Calculated properties

crystal & space group & theory & remark & result \\
\hline
B6 Er2 Mn3 Ru4 & R-3m & r²SCAN & 4f moments left out & resultant moment per magnetic site with spin orientations relaxed 1.23 μ_B; magnetisation μ₀M with spins free to rotate 0.23 T \\
Sr2CuSbO6 & Fm-3m & r2SCAN+U & - & resultant moment per magnetic site with spin orientations relaxed 0.00 μ_B \\
Bi2 Fe2 O7 & Ima2 & r²SCAN & - & resultant moment per magnetic site with spin orientations relaxed 0.00 μ_B \\
Ba3SrTa2Mo2O12 & Pn-3m & r²SCAN & - & resultant moment per magnetic site with spin orientations relaxed 0.00 μ_B \\
O4 Ti1 V2 & Ama2 & r2SCAN+U & - & resultant moment per magnetic site with spin orientations relaxed 0.00 μ_B \\
Bi2 Co1 Mn1 O6 & C2/c & r2SCAN+U & - & resultant moment per magnetic site with spin orientations relaxed 3.00 μ_B \\
Li3 Mg2 Mo3 O8 & I2_13 & r2SCAN+U & - & resultant moment per magnetic site with spin orientations relaxed 0.00 μ_B \\
O3 W1 Zn1 & C2/m & r2SCAN+U & - & resultant moment per magnetic site with spin orientations relaxed 0.00 μ_B \\
Ba1 Ir1 O5 & P-1 & r²SCAN & - & resultant moment per magnetic site with spin orientations relaxed 0.00 μ_B \\
O6 Os1 Ti2 & Pmn2_1 & r2SCAN+U & - & resultant moment per magnetic site with spin orientations relaxed 0.00 μ_B \\
Fe1 Mg1 Ni1 O6 Ru1 & R3 & r²SCAN & - & resultant moment per magnetic site with spin orientations relaxed 0.00 μ_B \\
Al1 Mo1 O3 & P6_3/mmc & r2SCAN+U & - & resultant moment per magnetic site with spin orientations relaxed 0.00 μ_B \\
Mn3 N4 & P-3m1 & r2SCAN+rVV10 & - & resultant moment per magnetic site with spin orientations relaxed 1.09 μ_B \\
Fe3 Mo1 O6 & P-1 & r2SCAN+U & - & resultant moment per magnetic site with spin orientations relaxed 0.50 μ_B \\
Cu3MnO4 & Cc & r2SCAN+U & - & resultant moment per magnetic site with spin orientations relaxed 0.00 μ_B \\
Cu1 F6 Fe1 & R32 & r2SCAN+U & - & resultant moment per magnetic site with spin orientations relaxed 0.00 μ_B \\